DFT results

We ran r²SCAN+rVV10 on the reaction Ge-S + H2O → Ge-OH + H-S of one molecule with one Ge-S bond in glassy GeS2 (product of attack on a representative 2.26 Å Ge–S bond, attacked Ge initially coordinated by 4 S, leaving S by 2 Ge at 82° to that bond) (remark: a learned potential made the glass) and found that its net atomic charge on the attacked Ge (Bader) is 1.65 e, its Bader charge on the leaving S atom is -0.40 e, its atoms-in-molecules (AIM) net charge of the molecule's oxygen is -1.26 e and its Bader charge on the transferred H atom is 0.10 e.